gaseous Si(CH2tBu)Cl3 (name: trichloro(neopentyl)silane) was studied in G0W0@ωB97X-D3(BJ)//ωB97X-D3(BJ), where its IE of occupied level 13, numbered from the top with degenerate levels merged equals 15.5 eV, its IE of occupied level 14, numbered from the top with degenerate levels merged equals 15.9 eV, its IE of occupied level 15, numbered from the top with degenerate levels merged equals 17.4 eV and its IE of occupied level 16, numbered from the top with degenerate levels merged equals 18.5 eV.
Within G0W0@ωB97X-D3(BJ)//ωB97X-D3(BJ), gaseous SiCl2(OEt) (name: dichloro(ethoxo)silicon) (remark: not checked against measurements) is found to have an IE of occupied level 13, numbered from the top with degenerate levels merged of 15.4 eV, an IE of occupied level 14, numbered from the top with degenerate levels merged of 15.9 eV, an IE of occupied level 15, numbered from the top with degenerate levels merged of 16.2 eV, an IE of occupied level 16, numbered from the top with degenerate levels merged of 16.8 eV, an IE of occupied level 17, numbered from the top with degenerate levels merged of 17.9 eV and an IE of occupied level 18, numbered from the top with degenerate levels merged of 21.4 eV.